Calculated properties

compound & system & theory & remark & initial-state part of the Zr 3d5/2 shift (relative to Zr bonded to 4 Cl in gaseous ZrCl4) [eV] \\
\hline
clean (110)-oriented GaAs surface & Zr atom (bonded to 4 Cl, and to 2 As and Ga of the surface) of intact adsorbed ZrCl4, adsorption density 0.74 nm⁻² & r²SCAN ΔSCF on r²SCAN+rVV10 geometries & not checked against measurements; less sure for a transition metal in a compound & -0.02 \\